Q: What does transition-state theory on optB88-vdW//r2SCAN+rVV10 give for tris(cyclopentadienyl)lanthanum adsorbed on a full inhibitor layer of aniline (bound by aniline → C6H6N* + ½ H2; 2.7 per nm²), less one molecule per cell, on clean W(110) surface (supercell area 1.48 nm², p_gas = 10 Pa) (remark: not checked against measurements; with estimated vibrations)?
A: The log10 of the equilibrium fractional coverage by the intact molecule, ignoring reactions (250 °C) is 0.0.